{"compound": "Rb2CdI3Cl", "space_group": "#71", "method": "DFT (r2SCAN)", "remark": "without LO-TO splitting", "highest optical phonon frequency at Γ [1/cm]": 205}